Computed values

Mg2Eu, thin (10-10)-oriented layer, ~11 Å thick by BEEF-vdW → density of states N(E) averaged over approximately E_F ± 0.2 eV 0.950 states/eV per atom, electron spin polarization in an energy window around E_F 20.86 %, maximum local spin moment 6.762 μ_B